Al2Ag2La in I4/mmm
functional: MS-PBEl
remark: doubtful: it includes the strain energy of another functional's geometry
heat of formation: -0.4 eV atom⁻¹

In4PN2Sb in I-4
functional: TPSS
calculated E_gap: 0.0 eV